MACE-MPA-0 (machine-learned potential) predicts that Nb₃AuN (Pm-3m, No. 221) has a formation energy of -0.62 eV per atom. BLYP gives Sr2ZnCuO4 (Amm2) (remark: doubtful) a formation energy of -2.14 eV per atom.